Computed values

In experiments on MoSe2 (phase not stated), the work function is 4.3 eV (exfoliated monolayer on graphene/SiC, in ambient air, n-type, Kelvin probe microscopy). r2SCAN+D3(BJ) predicts that a two-dimensional structure of monoclinic molybdenum diselenide (P21/m) (number of layers: 3) has a work function of 5.36 eV.
Experimentally, NbC (Fm-3m) has a work function of 4.02 eV (298 K). rev-vdW-DF2 gives the (110) surface of NbC (F-43m) (5.1 Å film) a work function of 4.18 eV.
DFT-PBEsol predicts that a (0001) slab of trigonal Pt2Ni (P-3m1) (6.5-Å-thick slab) has a work function of 5.52 eV.
PW91 gives a (11-20) slab of rhombohedral nickel germanide (R-3m) (9.8-Å-thick slab) a work function of 4.64 eV.
DFT-PBEsol gives the (10-11) surface of CdAl4 (R-3m) (7.5 Å film) a work function of 4.16 eV.
DFT-PBEsol predicts that the (001) surface of MoGe2 (Pnma) (4.3 Å film) has a work function of 4.12 eV.
DFT-PBE gives a (100) slab of tetragonal La2BiO2 (I4/mmm) (6.1-Å-thick slab) a work function of 2.75 eV.
DFT-PBE gives a (110) slab of cobalt aluminide (~8 Å thick, outermost Al replaced by Ge) a work function of 4.54 eV.